Calculated properties

SiBr4 adsorbed on fluorinated monoclinic HfO2(-111), with 18.3 F per nm², coverage 0.76 per nm², intact
functional: r2SCAN+rVV10
remark: the surface is metastable, as it has a lower form
minimum non-bonding separation of adsorbate Br from surface Hf: 3.85 Å
largest change in Br–Si bond distance upon adsorption: 0.024 Å